1. CdZn2Se3 (space group P3m1), (11-20) surface, 6.1 Å film: HSE06@PBE calculated E_gap 2.77 eV
2. ZrTiTe4, atomically thin sheet: PW91 density of electronic states g(E) within roughly 0.4 eV on either side of the Fermi level 0.427 states/eV per atom
3. triclinic Fe4Sb3AsS4 (space group P1): HSE calculated E_gap 1.35 eV
4. rhombohedral InAlO3 (space group R32), neutral missing O atom (VO) (next to 2 Al), 40-atom supercell: GGA-PBEsol maximum host-atom displacement 0.255 Å
5. monoclinic Bi2Sb6SeSTe10 (space group Pm): revPBE+D3(BJ) E_form -0.19 eV atom⁻¹
6. orthorhombic GeSi2N4 (space group Imma), neutral missing Si atom (VSi) (4-fold site), vs. pure elements, 56 atoms/cell: r²SCAN formation energy E_f 10.78 eV
7. cubic Na (space group Im-3m): r²SCAN density of electronic states g(E) within roughly 0.4 eV on either side of the Fermi level 0.446 states/eV per atom
8. trigonal PtTe2 (space group P-3m1), neutral Te on the Pt site (TePt), 27-atom supercell: PBE+D3(BJ) (remark: doubtful: the cell, or its vacuum, may be too small for this result) average outward relaxation of the first-neighbor shell around the defect 0.208 Å, maximum host-atom displacement 0.208 Å